Computed values

CdMg₃O₈Zn₄ in P3m1, neutral oxygen vacancy (V_O) (site 6 of 8), calculated in a cell of 48 atoms; r²SCAN; mean outward relaxation of the nearest neighbours around the defect: -0.084 Å; maximum host-atom displacement: 0.420 Å
IrRhZnSi in F-43m, neutral Si-on-Ir antisite, 64-atom cell, from the pure elements; r²SCAN (remark: doubtful); E_f: 2.87 eV
AgCrSrTe₃ in P2₁/m, (010) slab, thickness t = 4.2 Å; LDA; workfunction: 4.75 eV
Ba2Pd4AuSn3 in C222, Ga substituting for Sn (5-fold site), 1 in 9; GGA-PBEsol; cell length a: 6.620 Å; lattice constant b: 6.574 Å; c: 10.58 Å; ⟨d⟩ from the doped site to its 5 NNs: 2.512 Å; lattice volume change on a per-atom basis: -1.150 %
HfMoSb in I4/mmm; rev-vdW-DF2; DOS near E_F (about ±0.4 eV): 0.369 states/eV per atom
AlCaGaIr in R3m, (11-20) slab, thickness t = 4.3 Å; r²SCAN; average nearest-neighbor distance: 2.555 Å; height difference between the highest and lowest nuclei in the film: 2.681 Å; smallest interatomic separation: 2.408 Å
Mg₂Pd₃Sc in P4/mmm, neutral hydrogen interstitial defect (Hᵢ), relative to the pure elements, supercell of 24 atoms; MS-B86bl (remark: doubtful: it includes the strain energy of another functional's geometry); E_f: 0.02 eV
B27 titanium monosilicide, magnesium-for-silicon substitution (Mg_Si), 6.25% Mg substitution; BEEF-vdW; DOS near E_F (about ±0.4 eV): 0.496 states/eV per atom
AuCdCsSe₂ in C2/m, neutral cesium vacancy (V_Cs), relative to the pure elements, supercell of 30 atoms; HSE (remark: doubtful: it includes the strain energy of another functional's geometry); E_f: 3.60 eV
Cd₃Mg₂Se₂Te₃ in Imm2, (010) slab, thickness t = 4.5 Å; HSE; calculated energy gap: 2.75 eV
Zr3Mn3Ge2Si in P-62m; GGA-PBEsol; transverse acoustic velocity v_T in polycrystalline form: 3.295 km s⁻¹; θ_D from the mean sound velocity: 432.1 K
GeSi₃ in P-4m2, (100) slab, 5.8-Å-thick slab passivated with hydrogen; r²SCAN; calculated energy gap: 1.68 eV
S₂Sc₃Se in Immm, neutral selenium vacancy (V_Se), calculated in a cell of 30 atoms; r2SCAN+SOC; DOS near E_F (about ±0.4 eV): 0.565 states/eV per atom
HfN₂Zn in I-42d, (110) slab, thickness t = 6.6 Å; MACE-MPA-0 (machine-learned potential); specific surface energy: 1.57 J/m²
Al₅GaIn₂S₄Te₄ in Cm; r2SCAN+D3(BJ); heat of formation: -0.60 eV per atom
KCO₂H in Cmcm, (100) slab, thickness t = 8.8 Å; r²SCAN; height difference between the highest and lowest nuclei in the film: 7.964 Å; smallest interatomic separation: 1.109 Å
platinum tribromide (PtBr₃) in C2/c; GGA-PBEsol; average electron effective mass: 0.46 m0
Ge₄IrRh₃ in Pm, neutral native iridium interstitial (Irᵢ), relative to the pure elements, supercell of 32 atoms; GGA-PBEsol; E_f: 2.49 eV
In₃RhSn₂Sr₃ in P31m; N12 (remark: doubtful: the average over energy may be far from the value at the Fermi level itself, and can even change the other way); DOS near E_F (about ±0.4 eV): 0.570 states/eV per atom
AuSn₂ in C2/c, (001) slab, thickness t = 4.3 Å; r²SCAN; DOS near E_F (about ±0.2 eV): 0.411 states/eV per atom
GeN₂OTi₄ in Amm2; PBEsol+DMFT; largest lasting magnetic moment of any d shell in the paramagnetic regime: 0.106 μB; highest instantaneous on-site magnetic moment of the d electrons: 1.541 μB; quasiparticle mass enhancement: 1.217
Pt5Se7STe2 in P-1, far pair; PET-MAD-S 1.6 (machine-learned potential) (remark: doubtful: it includes the strain energy of another functional's geometry); pair interaction energy (negative = attractive): -0.002 eV
C₂SbSnZr₄ in P-6m2, neutral zirconium vacancy (V_Zr) (site 1 of 2), calculated in a cell of 32 atoms; BEEF-vdW; DOS near E_F (about ±0.4 eV): 0.404 states/eV per atom
beta-yttrium disilicate in C2/m, rhodium-for-yttrium substitution (Rh_Y), 1 of 6 replaced; HSE; calculated maximum gap around the Fermi energy: 4.181 eV; calculated highest occupied to lowest unoccupied eigenvalue gap: 4.181 eV
La₂Ni₉Si in Cmmm; rVV10; DOS near E_F (about ±0.4 eV): 0.940 states/eV per atom
Nb10Si6C in P-31m, neutral C interstitial, 34-atom cell; HSE; DOS near E_F (about ±0.4 eV): 0.394 states/eV per atom
SnSe2 in R-3m, sheet, 1 layer; rVV10; VBM depth below vacuum: 6.12 eV
potassium nitrite (KNO₂) in P2₁/c, (010) slab, thickness t = 4.8 Å; LDA; VBM depth below vacuum: 5.32 eV
LaRhSb₂, (100) surface slab, ca. 13 Å thick, in the ordered crystal's own setting, outermost La sites occupied by Lu; HSE; workfunction: 4.13 eV
TiNbCo5Al in Pmm2; GGA-PBEsol; DOS near E_F (about ±0.4 eV): 0.879 states/eV per atom
S₅Te₃V₂W₂ in Pm, neutral sulfur-on-tungsten antisite (S_W) (3-fold site), calculated in a cell of 24 atoms; EV93; DOS near E_F (about ±0.4 eV): 0.376 states/eV per atom
BrI₂Na₃ in I4/mmm, (110) slab, thickness t = 12.6 Å; BLYP; VBM depth below vacuum: 5.85 eV